| Formula | Space group | Case | Theory | Remark | Result |
|---|---|---|---|---|---|
| Cd3ZnSe2Te2 | P3m1 | -4.5% uniaxial strain along [0001] | PBE+U | - | theoretical lowest direct band-gap energy E_dir 0.262 eV |
| PZT 50/50 (Pb₂ZrTiO₆) | Pmm2, #25 | +4.5% biaxial strain in the (001) plane | GGA-PBEsol | doubtful: the cells may differ in a second way, such as a distortion that only some of them made, so their differences needn't come from the stated change | electron effective mass m* 1.23 m₀ |